First-principles data

| Formula | Space group | Method | Effective mass of electrons [m_e] |
|---|---|---|---|
| SnGeSSe | Pmn2_1, orthorhombic | vdW-DF3-opt1 | 0.22 |
| Li2MgCl2Br2 | Cmmm, orthorhombic | r2SCAN+D4 | 0.34 |
| YSi2TaO8 | I-4m2, tetragonal | SG4 | 1.88 |
| ZnGaAsO | Pca2_1, orthorhombic | r2SCAN | 0.10 |